We ran PBE on SrAgAu4 in Cmmm, orthorhombic and found that its mean distance from Au to its 6 nearest neighbours is 2.856 Å.

We ran PBEsol on Ni6CuIn3Au2 in Pmm2, orthorhombic and found that its mean distance from Au to its 6 nearest neighbours is 2.521 Å.